formula & symmetry & case & functional & result \\
\hline
B2CaMnO6 & R-3, #148 & element: Li & derived from the filling of voids (a learned potential's choice of filling) & Li insertion capacity 122 mAh/g \\
As2Cs2KLa & Ibam, #72 & - & r2SCAN & density 3.92 g cm⁻³; energy above the lowest-energy combination of other phases 8 meV atom⁻¹; cohesion energy 2.88 eV/atom \\